Calculated properties

| Formula | Case | Functional | Remark | Transition level above valence band of amorphous InGaZn4O7 (+1/-1) [eV] |
|---|---|---|---|---|
| near-interface N_O in an a-Al2O3/a-InGaZn4O7 stack | 0.3 Å into the amorphous Al2O3 from interface 1 | HISS | one site in one model; the same calculation in HSE06 missed its lab check | 1.67 |